{"formula": "first intermediate in the aqueous cleavage of the Zn-O bond of Zn(OH)(H2O)2-OGa(OH)2(H2O) (a cluster model of an oxide of In, Ga, Zn or Sn, such as IGZO or ITO) by HF2⁻", "case": "3 further explicit waters, etchant at 1 mol/L, a path on which the metal first binds the new group; at this point: with the bond whole and a new group other than water on the metal", "xc": "ωB97M-V/SMD//B3LYP-D4", "WBI(Zn–O_leaving)": 0.12, "Wiberg bond order of the new Zn–F bond": 0.15}